Calculations on BaSbO3 [R-3] with r2SCAN meta-GGA (remark: doubtful) yield an electron effective mass of 0.28 electron masses.
Calculations on rhombohedral ordered Mg0.2Zn0.8S0.6Te0.4 [R3m, #160] with SCAN yield an electron effective mass of 0.17 electron masses.